Computed values

The (010) surface of Mg3In2Ga (Cmmm) (20.4 Å film) was studied in HSE06 hybrid DFT, where its calculated E_g equals 0.00 eV.
B1 O3 Sb1 (P-1) was studied in HSE06+D3(BJ), where its calculated E_g equals 4.14 eV.
Within HSE06 hybrid DFT, Mn1 Se3 Sn4 Te2 (Cm) is found to have a calculated E_g of 0.42 eV.
In the lab, bulk Sc2Se3 (Fddd) shows a band gap of 2.13 eV. Within HSE06 hybrid DFT, the (010) surface of Sc2Se3 (Fddd) (8.0 Å film) is found to have a calculated E_g of 1.78 eV.
As measured, Pd1 Tl2 (I4/mcm) has a band gap of 0 eV (C16, a metal, no gap). Pd1 Tl2 (I4/mcm) was studied in HSE06 hybrid DFT, where its calculated E_g equals 0.00 eV.
Within GW (G₀W₀@r2SCAN), an atomically thin sheet of Bi2 S2 Te1 (R3m) (1 ML) is found to have a calculated E_g of 1.92 eV.
The (010) surface of TaNb2Mo3 (Amm2) (8.0 Å film) was studied in WC, where its calculated E_g equals 0.00 eV.
Within r2SCAN meta-GGA, the (110) surface of Ca3Pd4Bi2 (C2/m) (8.4 Å film) is found to have a calculated E_g of 0.00 eV.
Au2 Sc1 Zn1(110) (Fm-3m) (4.6 Å thick film) was studied in r2SCAN meta-GGA, where its calculated E_g equals 0.00 eV.
Within HSE06 hybrid DFT, Cs1 S2 Sc1(11-20) (R3m) (9.6 Å thick film) is found to have a calculated E_g of 2.85 eV.
Within HSE06 hybrid DFT, B2 Cr1 Mo2 Ni1 (Pnc2) is found to have a calculated E_g of 0.00 eV.
Within HSE06 hybrid DFT, BeCd4S5 (I-4) is found to have a calculated E_g of 2.61 eV.